Calculated properties

Task: estimate the r2SCAN+D3(BJ) result for a 2D sheet of PuBr3 (plutonium(III) bromide) in Cmcm (2 monolayers).
Answer: largest spin moment on one atom 4.803 μB

Task: estimate the SevenNet-0 (machine-learned potential) result for the MnGaGe(001) surface in I4/mmm (thickness t = 5.7 Å).
Answer: surface energy 0.5 J/m2

Q: What does r²SCAN give for the MoInO4(001) surface in P21/c (thickness t = 7.3 Å)?
A: The largest spin moment on one atom is 0.000 μB.

Q: What does HSE give for Mg2Ru2P in P4/mbm?
A: The theoretical band gap is 0.0 eV.